Simulation summary

compound  symmetry  functional  calculated E_g [eV]
Fe₂SiGe  P2₁  N12  0.00